| Compound | System | Method | Shortest Mn–As bond length, q = 0 [Å] | off-center distance of the Mn dopant, charge state 0 [Å] | Shortest Mn–As bond length, q = -1 [Å] | off-center distance of the Mn dopant, charge state -1 [Å] |
|---|---|---|---|---|---|---|
| zinc-blende AlAs | Mn replacing Al (Mn_Al) | DFT (r2SCAN) | 2.48 | 0.03 | 2.50 | 0.03 |